dehydrated a-SiO2 surface carrying free OH groups (1.4 per nm²) alongside strained, exposed Si atoms, O atom (bonded to H and C, and to Si of the surface) of intact adsorbed EtOH, areal coverage of 0.69 per square nanometer / r²SCAN on r²SCAN+rVV10 geometries (remark: one small patch, and a learned potential made the glass; the surface is metastable, as it has a lower form) / net Bader charge of the oxygen atom in the ground state -1.30 e / Bader charge of O with the core hole (hole charge included) -0.84 e / gain in QTAIM electron population of the adsorbate due to the core hole (exaggerates the charge transfer) 0.15